Within HSE06, TiRhPtIn (I-4m2) (remark: doubtful: it includes the strain energy of another functional's geometry) is found to have an energy of formation of -0.9 eV per atom.
NiZrGe2 (P4/nmm) was studied in LDA, where its energy of formation equals -0.7 eV per atom.
Within r2SCAN, Hf2Y2GeSi (P4mm) is found to have an energy of formation of -0.7 eV per atom.
Within r2SCAN, GaAu2Y2 (Cmmm) is found to have an energy of formation of -0.8 eV per atom.